Q: What does RPA@PBEsol//r2SCAN+rVV10 give for the reaction 1/2 Br2(g) → Br(surface) on initially bare Si0.5Ge0.5(100), with buckled dimers (p(2×2)), after adsorbing 8.2 Br per nm² (1.23 nm² surface cell) (remark: r2SCAN+rVV10 missed its lab check on metals; a rebuilt layer, which a real surface needn't reach; one random arrangement of the alloy)?
A: The integral reaction energy at this coverage, averaged from zero coverage is -1.77 eV.

Task: estimate the RPBE//r2SCAN+rVV10 result for the reaction S(g) → S(surface) on S-covered Cu(111) at a coverage of 1.5 S atoms/nm², starting from the clean surface (0.66 nm² surface cell) (remark: r2SCAN+rVV10 missed its lab check).
Answer: integral reaction energy at this coverage, averaged from zero coverage -3.83 eV

Task: estimate the r2SCAN+rVV10 result for the reaction H2S(g) → S(surface) + H2(g) on initially bare Al(110), after adsorbing 2.2 S per nm² (0.90 nm² cell) (remark: this method missed its lab check).
Answer: integral reaction energy at this coverage, averaged from zero coverage -1.79 eV

Task: estimate the rev-vdW-DF2//r2SCAN+rVV10 result for the reaction HF(g) → F(surface) + 1/2 H2(g) on initially bare InP(110), after adsorbing 4.1 F per nm² (1.47 nm² cell) (remark: r2SCAN+rVV10 missed its lab check on metals; a rebuilt layer, which a real surface needn't reach).
Answer: integral reaction energy at this coverage, averaged from zero coverage -0.57 eV

Task: estimate the RPBE//r2SCAN+rVV10 result for the reaction OH(surface) + HBr(g) → Br(surface) + H2O(g) on hydroxylated α-Al2O3(0001) with 15.3 bridge-bonded OH per nm², in which 10.2 OH per nm² have been substituted by Br (1.37 nm² surface cell) (remark: not checked against measurements; a rebuilt layer, which a real surface needn't reach).
Answer: integral reaction energy at this coverage, averaged from zero coverage 0.23 eV and mean ΔE_rxn from 5.1 nm⁻² up to this coverage 0.31 eV

Task: estimate the rev-vdW-DF2//r2SCAN+rVV10 result for the reaction OH(surface) + 1/2 F2(g) → F(surface) + 1/2 O2(g) + 1/2 H2(g) on slab of GaN(0001) passivated with OH on ¾ of its uppermost Ga atoms and H2O on the remaining ¼, after one-for-one replacement of OH by F to a coverage of 1.0 F/nm² (1.05 nm² surface cell) (remark: not checked against measurements; the polar slab has an unscreened field; the starting surface has a lower form).
Answer: integral reaction energy at this coverage, averaged from zero coverage -0.63 eV

Q: What does r2SCAN+rVV10 give for the reaction 1/2 O2(g) → O(surface) on 4H-SiC(0001), with one H on each top Si atom, after adsorbing 24.4 O per nm² (0.98 nm² cell) (remark: this method missed its lab check on metals; a rebuilt layer, which a real surface needn't reach; on the hexagonally stacked one of this polytype's two terraces)?
A: The integral reaction energy at this coverage, averaged from zero coverage is -3.75 eV and the mean ΔE_rxn from 12.2 nm⁻² up to this coverage is -3.00 eV.

Task: estimate the r2SCAN+rVV10 result for the reaction N(surface) + 3/2 Cl2(g) → 3 Cl(surface) + 1/2 N2(g) on initially bare TiN(111), ending in Ti, after replacing 1.1 N per nm² by 3 Cl each (0.93 nm² surface cell) (remark: not checked against measurements; its electronic state is in doubt).
Answer: integral reaction energy at this coverage, averaged from zero coverage -8.22 eV

Task: estimate the rev-vdW-DF2//r2SCAN+rVV10 result for the reaction HF(g) → F(surface) + 1/2 H2(g) on F-covered W(110) at a coverage of 10.6 F atoms/nm², starting from the clean surface (0.85 nm² surface cell) (remark: r2SCAN+rVV10 missed its lab check).
Answer: integral reaction energy at this coverage, averaged from zero coverage -1.22 eV

Q: What does HSE06//r2SCAN+rVV10 give for the reaction O(surface) + F2(g) → 2 F(surface) + 1/2 O2(g) on α-cristobalite SiO2(101) slab with 4.9 surface F per nm² plus 2 F in place of each of 1.8 O per nm² (1.63 nm² surface cell) (remark: not checked against measurements)?
A: The integral reaction energy at this coverage, averaged from zero coverage is -3.78 eV.

Q: What does HSE06//r2SCAN+rVV10 give for the reaction OH(surface) + HCl(g) → Cl(surface) + H2O(g) on rearranged form of amorphous InGaZnO4 with OH, after replacing 0.9 OH per nm² by Cl (1.16 nm² cell) (remark: not checked against measurements; one patch of a glass that a learned potential made)?
A: The integral reaction energy at this coverage, averaged from zero coverage is -0.95 eV.

Q: What does rev-vdW-DF2//r2SCAN+rVV10 give for the reaction 1/2 H2(g) → H(surface) on Ge(100) slab with H surface coverage of 12.5 atoms per square nanometre, built from the bare p(2×2) surface with buckled dimers (1.28 nm² surface cell) (remark: r2SCAN+rVV10 missed its lab check on metals; a rebuilt layer, which a real surface needn't reach)?
A: The integral reaction energy at this coverage, averaged from zero coverage is -0.16 eV and the mean ΔE_rxn from 9.4 nm⁻² up to this coverage is 0.20 eV.

Task: estimate the rev-vdW-DF2//r2SCAN+rVV10 result for the reaction HF(g) → HF(surface, split or whole) on amorphous Ta2O5 with OH (rearranged, 3.1 HF adsorbed per nm²) (1.27 nm² surface cell) (remark: not checked against measurements; one patch of a glass that a learned potential made).
Answer: integral reaction energy at this coverage, averaged from zero coverage -1.33 eV and mean ΔE_rxn from 1.6 nm⁻² up to this coverage -1.34 eV

Task: estimate the RPBE//r2SCAN+rVV10 result for the reaction H2S(g) → S(surface) + H2(g) on initially bare Mo(100), after adsorbing 7.6 S per nm² (0.79 nm² cell) (remark: r2SCAN+rVV10 missed its lab check; r2SCAN+rVV10's magnetism here may be an artefact).
Answer: integral reaction energy at this coverage, averaged from zero coverage -2.39 eV

Task: estimate the rev-vdW-DF2//r2SCAN+rVV10 result for the reaction O(surface) + 2 HF(g) → 2 F(surface) + H2O(g) on initially bare m-ZrO2(-111) at an oxygen replacement density of 1.5 nm⁻², with 2 F taking the place of each O (1.33 nm² surface cell) (remark: not checked against measurements).
Answer: integral reaction energy at this coverage, averaged from zero coverage -2.29 eV and mean ΔE_rxn from 0.8 nm⁻² up to this coverage -2.22 eV

Q: What does rev-vdW-DF2//r2SCAN+rVV10 give for the reaction HF(g) → HF(surface, split or whole) on initially bare (10-10)-oriented AlN after a surface uptake of 2.2 × 10¹⁴ HF/cm² (0.93 nm² surface cell) (remark: not checked against measurements)?
A: The integral reaction energy at this coverage, averaged from zero coverage is -3.65 eV and the mean ΔE_rxn from 1.1 nm⁻² up to this coverage is -3.88 eV.

Task: estimate the r2SCAN+rVV10 result for the reaction F(g) → F(surface) on initially bare NiSi(010) surface (Pnma, shortest axis b) at an adsorbed F coverage of 14.2 nm⁻² (1.13 nm² surface cell) (remark: not checked against measurements; a rebuilt layer, which a real surface needn't reach; the starting surface has a lower form).
Answer: integral reaction energy at this coverage, averaged from zero coverage -5.11 eV

Task: estimate the RPBE//r2SCAN+rVV10 result for the reaction 1/2 Cl2(g) → Cl(surface) on initially bare GaAs(110), after adsorbing 5.9 Cl per nm² (1.35 nm² cell) (remark: r2SCAN+rVV10 missed its lab check on metals; a rebuilt layer, which a real surface needn't reach).
Answer: integral reaction energy at this coverage, averaged from zero coverage -1.54 eV and mean ΔE_rxn from 4.4 nm⁻² up to this coverage -1.76 eV

Task: estimate the rev-vdW-DF2//r2SCAN+rVV10 result for the reaction OH(surface) + 1/2 Cl2(g) → Cl(surface) + 1/2 O2(g) + 1/2 H2(g) on hydroxylated anatase TiO2(001), with 4.7 terminal OH per nm², after replacing 0.8 OH per nm² by Cl (1.28 nm² cell) (remark: not checked against measurements; a rebuilt layer, which a real surface needn't reach).
Answer: integral reaction energy at this coverage, averaged from zero coverage 1.48 eV

Q: What does RPBE//r2SCAN+rVV10 give for the reaction O(surface) + F2(g) → 2 F(surface) + 1/2 O2(g) on rearranged form of fluorinated β-Ga2O3(010), with terminal F and bridging F, after replacing 4.4 O per nm² by 2 F each (1.37 nm² surface cell) (remark: not checked against measurements; a rebuilt layer, which a real surface needn't reach)?
A: The integral reaction energy at this coverage, averaged from zero coverage is -3.70 eV.

Q: What does RPBE//r2SCAN+rVV10 give for the reaction OH(surface) + HBr(g) → Br(surface) + H2O(g) on hydroxylated m-HfO2(-111) (2.3 terminal and 2.3 bridging OH nm⁻²) after exchange of 1.5 OH nm⁻² for Br (1.31 nm² surface cell) (remark: not checked against measurements)?
A: The integral reaction energy at this coverage, averaged from zero coverage is -0.40 eV and the mean ΔE_rxn from 0.8 nm⁻² up to this coverage is -0.49 eV.

Q: What does RPBE//r2SCAN+rVV10 give for the reaction H(g) → H(surface) on MoS2 monolayer with an H adatom density of 1.4 nm⁻² (1.40 nm² surface cell) (remark: not checked against measurements)?
A: The integral reaction energy at this coverage, averaged from zero coverage is -0.70 eV.

Task: estimate the r2SCAN+rVV10 result for the reaction HBr(g) → Br(surface) + 1/2 H2(g) on Br-covered Pt(111) at a coverage of 5.0 Br atoms/nm², starting from the clean surface (0.80 nm² surface cell) (remark: this method missed its lab check; r2SCAN+rVV10's magnetism here may be an artefact).
Answer: integral reaction energy at this coverage, averaged from zero coverage -1.11 eV

Task: estimate the HSE06//r2SCAN+rVV10 result for the reaction HF(g) → HF(surface, split or whole) on hydroxylated rutile SnO2(110), with 4.7 terminal OH and 4.7 bridging OH per nm², after adsorbing 3.1 HF per nm² (1.29 nm² surface cell) (remark: not checked against measurements; sensitive to the slab's thickness).
Answer: integral reaction energy at this coverage, averaged from zero coverage -0.93 eV and mean ΔE_rxn from 1.6 nm⁻² up to this coverage -0.98 eV

Task: estimate the RPBE//r2SCAN+rVV10 result for the reaction NH2(surface) + HF(g) → F(surface) + NH3(g) on (0001) surface of β-Si3N4 bearing 6.0 NH2 and 6.0 NH per nm², after 2.0 NH2 per nm² were replaced by F (1.50 nm² surface cell) (remark: not checked against measurements).
Answer: integral reaction energy at this coverage, averaged from zero coverage -1.18 eV and mean ΔE_rxn from 0.7 nm⁻² up to this coverage -1.21 eV

Q: What does HSE06//r2SCAN+rVV10 give for the reaction OH(surface) + HCl(g) → Cl(surface) + H2O(g) on reconstructed hydroxylated hexagonal La2O3(0001) (OH-terminated) with 7.5 OH/nm² replaced by Cl (1.20 nm² surface cell) (remark: not checked against measurements; a rebuilt layer, which a real surface needn't reach)?
A: The integral reaction energy at this coverage, averaged from zero coverage is -0.73 eV and the mean ΔE_rxn from 5.0 nm⁻² up to this coverage is -0.34 eV.

Task: estimate the r2SCAN+rVV10 result for the reaction H(surface) + 1/2 F2(g) → F(surface) + 1/2 H2(g) on H-terminated Si(110) surface, one H atop each top Si atom, after F substitution of 7.2 H nm⁻² (1.25 nm² surface cell) (remark: this method missed its lab check on metals).
Answer: integral reaction energy at this coverage, averaged from zero coverage -3.79 eV

Q: What does RPBE//r2SCAN+rVV10 give for the reaction HCl(g) → HCl(surface, split or whole) on wurtzite ZnO(0001) hydroxylated with 5.6 bridging OH per nm², after adsorption of 1.8 HCl per nm² (1.08 nm² surface cell) (remark: not checked against measurements; a rebuilt layer, which a real surface needn't reach; the polar slab has an unscreened field)?
A: The integral reaction energy at this coverage, averaged from zero coverage is -1.79 eV and the mean ΔE_rxn from 0.9 nm⁻² up to this coverage is -1.71 eV.

Q: What does RPBE//r2SCAN+rVV10 give for the reaction HBr(g) → Br(surface) + 1/2 H2(g) on Br-covered Au(100) at a coverage of 17.8 Br atoms/nm², starting from the clean surface (1.34 nm² surface cell) (remark: r2SCAN+rVV10 missed its lab check; a rebuilt layer, which a real surface needn't reach)?
A: The integral reaction energy at this coverage, averaged from zero coverage is 0.27 eV.

Q: What does RPBE//r2SCAN+rVV10 give for the reaction 1/2 Br2(g) → Br(surface) on Br/NiAl(110) with 1.1 Br atoms nm⁻² adsorbed on the originally clean surface (0.92 nm² surface cell) (remark: r2SCAN+rVV10 missed its lab check)?
A: The integral reaction energy at this coverage, averaged from zero coverage is -1.23 eV.

Q: What does r2SCAN+rVV10 give for the reaction 1/2 H2(g) → H(surface) on H-covered Rh(111) at a coverage of 1.3 H atoms/nm², starting from the clean surface (0.75 nm² surface cell) (remark: this method missed its lab check; its electronic state is in doubt; r2SCAN+rVV10's magnetism here may be an artefact)?
A: The integral reaction energy at this coverage, averaged from zero coverage is -0.64 eV.

Q: What does RPBE//r2SCAN+rVV10 give for the reaction O(surface) + 2 HF(g) → 2 F(surface) + H2O(g) on initially clean α-MoO3(010) surface with 7.0 O atoms per nm² each replaced by 2 F (1.29 nm² surface cell) (remark: not checked against measurements; a rebuilt layer, which a real surface needn't reach; the slab may be too thin)?
A: The integral reaction energy at this coverage, averaged from zero coverage is -0.63 eV and the mean ΔE_rxn from 5.4 nm⁻² up to this coverage is -1.38 eV.